DFT results

Nb6CrGa2 (P31m), Ge_Ga, substitution level 1/6 / r²SCAN / D(E) averaged from about 0.4 eV below to about 0.4 eV above E_F 0.758 states/eV per atom
Y2Pd5Si2 (P4/mmm), Zn_Si, substitution level 1/8 / r²SCAN / D(E) averaged from about 0.4 eV below to about 0.4 eV above E_F 0.354 states/eV per atom
HfSnS3Te (P3m1), P substituting for S (site 1 of 3), 1 in 12 / r2SCAN+D3(BJ) / D(E) averaged from about 0.4 eV below to about 0.4 eV above E_F 0.255 states/eV per atom
Nb2Co3Ag (Ama2) / GGA-PBEsol / D(E) averaged from about 0.4 eV below to about 0.4 eV above E_F 1.250 states/eV per atom / Hill-averaged shear modulus G_H 66.65 GPa / Hill-averaged Young's modulus 180.2 GPa / ν_VRH 0.352 / longitudinal wave velocity of the polycrystalline aggregate 5.515 km s⁻¹ / shear sound speed (polycrystalline) 2.637 km s⁻¹
rock-salt ZrN (Fm-3m), Cr substituting for Zr, 12.5% Cr / optB88-vdW / D(E) averaged from about 0.4 eV below to about 0.4 eV above E_F 0.418 states/eV per atom / spin polarization P close to the Fermi level -6.30 % / total spin moment per cell 0.990 μB / maximum site-projected spin moment 1.485 μB
Heusler MnFe2Si / r²SCAN / D(E) averaged from about 0.4 eV below to about 0.4 eV above E_F 0.729 states/eV per atom / spin polarization P close to the Fermi level 93.48 % / maximum site-projected spin moment 2.840 μB
HfZr4MoN6 (Pm), neutral Mo_Zr (site 2 of 4), 24-atom supercell / HLE17 / D(E) averaged from about 0.4 eV below to about 0.4 eV above E_F 0.480 states/eV per atom
Sr2Pd4AuGa3 (P-4m2), neutral Au_i, 30-atom supercell / HSE12s (remark: doubtful: a label or description may not fit the structure that was computed) / D(E) averaged from about 0.4 eV below to about 0.4 eV above E_F 0.358 states/eV per atom
NbCuIn2 (P4/mmm), Ti_Nb, substitution level 1/8 / GGA-PBEsol / D(E) averaged from about 0.4 eV below to about 0.4 eV above E_F 0.319 states/eV per atom
B2 YbIn / PBEsol+SOC / D(E) averaged from about 0.4 eV below to about 0.4 eV above E_F 0.455 states/eV per atom
Mn2IrN (P-6m2) / r2SCAN+rVV10 / D(E) averaged from about 0.4 eV below to about 0.4 eV above E_F 0.987 states/eV per atom
TiMo3S7Se (Pm) / GFN1-xTB (tight binding) (remark: doubtful: it relaxed to a cell whose proportions differ from the given one's by over 8%) / D(E) averaged from about 0.4 eV below to about 0.4 eV above E_F 0.459 states/eV per atom
Nb3Mo5 (Im-3m), neutral Va_Mo (next to 2 Mo and 6 Nb), 32-atom supercell / HISS / D(E) averaged from about 0.4 eV below to about 0.4 eV above E_F 0.558 states/eV per atom
Pd9GaSn2 (P4/mmm) / optB88-vdW / D(E) averaged from about 0.4 eV below to about 0.4 eV above E_F 0.660 states/eV per atom / Hill-averaged shear modulus G_H 42.10 GPa / Hill-averaged Young's modulus 115.1 GPa / single-crystal elastic constant C11 179.3 GPa / single-crystal elastic constant C12 127.5 GPa / single-crystal elastic constant C13 126.4 GPa
NbMoN2 (Pmma), neutral N_i, 32-atom supercell / HSE / D(E) averaged from about 0.4 eV below to about 0.4 eV above E_F 0.294 states/eV per atom
RuRh7Pt4 (P-3m1) / rev-vdW-DF2 / D(E) averaged from about 0.4 eV below to about 0.4 eV above E_F 1.418 states/eV per atom
Mo2C (Pbcn), Si substituting for C, 1 in 8 / optPBE-vdW / D(E) averaged from about 0.4 eV below to about 0.4 eV above E_F 0.638 states/eV per atom
RuPt2 (I4/mmm), neutral Ru-on-Pt antisite, 27-atom cell / EV93 / D(E) averaged from about 0.4 eV below to about 0.4 eV above E_F 1.300 states/eV per atom
Ba2MgAl7 (P-4m2), neutral Ba vacancy, 30-atom cell / r²SCAN / D(E) averaged from about 0.4 eV below to about 0.4 eV above E_F 0.328 states/eV per atom
α-yttrium trialuminide / GGA-PBEsol / D(E) averaged from about 0.4 eV below to about 0.4 eV above E_F 0.343 states/eV per atom
L12 Fe3Ge, Cd_Fe, substitution level 1/24 / HSE / D(E) averaged from about 0.4 eV below to about 0.4 eV above E_F 0.296 states/eV per atom / spin polarization P close to the Fermi level -32.50 % / total spin moment per cell 65.11 μB / maximum site-projected spin moment 3.056 μB
MgHfZrIn (Pmmm) / rVV10 / D(E) averaged from about 0.4 eV below to about 0.4 eV above E_F 0.841 states/eV per atom
Yb9Si13Ge2 (P1), near pair / HSEsol / D(E) averaged from about 0.4 eV below to about 0.4 eV above E_F 0.376 states/eV per atom
Y6Pd3In22Sn2 (P2), middle pair / GGA-PBEsol / D(E) averaged from about 0.4 eV below to about 0.4 eV above E_F 0.397 states/eV per atom / E_int of the pair (< 0 for attraction) 0.246 eV
BaRu2Sb2 (Fmmm) / TM / D(E) averaged from about 0.4 eV below to about 0.4 eV above E_F 0.457 states/eV per atom
Fe15Co (Pm-3m), neutral Fe vacancy (site 1 of 4), 32-atom cell / GGA-PBEsol / D(E) averaged from about 0.4 eV below to about 0.4 eV above E_F 0.961 states/eV per atom / spin polarization P close to the Fermi level 25.99 % / total spin moment per cell 66.42 μB / maximum site-projected spin moment 2.354 μB
LaIrGe2Si (I4mm), neutral Si_Ge, 25-atom supercell / HSE / D(E) averaged from about 0.4 eV below to about 0.4 eV above E_F 0.258 states/eV per atom
BaSc2S3 (P-3m1), In_Sc, substitution level 1/8 / GGA-PBEsol / D(E) averaged from about 0.4 eV below to about 0.4 eV above E_F 0.438 states/eV per atom
Ti2Pt3S5Se5 (P3m1) / v2-sregTM / D(E) averaged from about 0.4 eV below to about 0.4 eV above E_F 0.247 states/eV per atom
TiWCo3Al3 (P-4m2), neutral Va_Ti, 32-atom supercell / GGA-PBEsol / D(E) averaged from about 0.4 eV below to about 0.4 eV above E_F 0.960 states/eV per atom / total spin moment per cell 0.000 μB / maximum site-projected spin moment 0.000 μB
Al2PAs (C2/m) / LDA / D(E) averaged from about 0.4 eV below to about 0.4 eV above E_F 0.224 states/eV per atom
MgLa2Ni4Sb3 (P-4m2), neutral Va_La, 30-atom supercell / TM / D(E) averaged from about 0.4 eV below to about 0.4 eV above E_F 0.618 states/eV per atom